Formula	System	Theory	Remark	Result
C-type (bixbyite) In2O3(111) without adsorbates	Cl atom (in BCl2; bonded to B; one of 2 alike) of reacted BCl3 (split into BCl2 (on O) and Cl (on In)), surface coverage 0.56 nm⁻²	r²SCAN on r²SCAN+rVV10 geometries	other products may be lower	net Bader charge of the chlorine atom in the ground state -0.70 e; net Bader charge of the core-ionized chlorine atom, core-hole charge included 0.05 e; screening electrons gained by the adsorbate with the core hole (Bader count, which overstates charge transfer) 0.17; range of initial-state Cl 2p3/2 core-level shifts among like atoms (max − min) 0.06 eV
Ge(100)-(2×1), with one OH and one H on each dimer, and every OH on the same side of the row	Cl atom (in Cl2HSi; bonded to Si; one of 2 alike) of reacted SiH2Cl2 (split into Cl2H2OSi (with OH from the slab, with no bond to the surface) and H (on Ge)), coverage 0.78 per nm²	r²SCAN on r²SCAN+rVV10 geometries	other products may be lower	net Bader charge of the chlorine atom in the ground state -0.76 e; net Bader charge of the core-ionized chlorine atom, core-hole charge included 0.03 e; screening electrons gained by the adsorbate with the core hole (Bader count, which overstates charge transfer) 0.10
bare Rh(111) slab	Cl atom (bonded to Mo) of intact adsorbed MoCl5, surface coverage 1.01 nm⁻²	r²SCAN on r²SCAN+rVV10 geometries	includes a rearrangement of the slab	net Bader charge of the chlorine atom in the ground state -0.50 e
dimerized Si(100) (2×1) with a monolayer of H, one on each dimer atom	Cl atom (in Cl4HMo; bonded to Mo; 5.1 Å above the adsorbate-free surface's top heavy atom) of reacted MoOCl4 (split into Cl4Mo (on H) and O (on Si)), surface coverage 0.85 nm⁻²	r²SCAN on r²SCAN+rVV10 geometries	other products may be lower	net Bader charge of the chlorine atom in the ground state -0.47 e
AlN (10-10) face with all top aluminum sites singly occupied by NH2 and all top nitrogen sites singly occupied by hydrogen	Cl atom (bonded to B) of intact adsorbed BCl3, surface coverage 1.08 nm⁻²	r²SCAN on r²SCAN+rVV10 geometries	-	net Bader charge of the chlorine atom in the ground state -0.72 e; net Bader charge of the core-ionized chlorine atom, core-hole charge included 0.05 e; screening electrons gained by the adsorbate with the core hole (Bader count, which overstates charge transfer) 0.12
Si0.5Ge0.5(100)-(2×1):Cl with one Cl per dimer atom	surface Cl atom (bonded to Ga of the adsorbate; 0.7 Å below the adsorbate-free surface's top heavy atom) beside reacted GaMe3 (split into C2H6ClGa (with Cl from the slab, on Cl) and CH3 (on Ge)), surface coverage 0.82 nm⁻²	r²SCAN on r²SCAN+rVV10 geometries	one random arrangement of the alloy; other products may be lower	net Bader charge of the chlorine atom in the ground state -0.67 e; net Bader charge of the core-ionized chlorine atom, core-hole charge included 0.00 e
bare Co(0001) slab	Cl atom (bonded to 3 Co of the surface; one of 2 alike) of the adsorbed product of the step SiH2Cl* → SiH2* + Cl* (earlier: SiH2Cl2 dissociates at its bond to Cl), surface coverage 1.19 nm⁻²	r²SCAN on r²SCAN+rVV10 geometries	the product may have lower forms	net Bader charge of the chlorine atom in the ground state -0.55 e; net Bader charge of the core-ionized chlorine atom, core-hole charge included -0.05 e; screening electrons gained by the adsorbate with the core hole (Bader count, which overstates charge transfer) 0.59
β-Si3N4(0001) termination carrying 6.0 NH2 + 6.0 NH per nm²	Cl atom (in a molecule with no bond to the surface; bonded to Cl; accepting an H bond from N) of intact adsorbed Cl2, surface coverage 0.67 nm⁻²	r²SCAN on r²SCAN+rVV10 geometries	-	net Bader charge of the chlorine atom in the ground state -0.04 e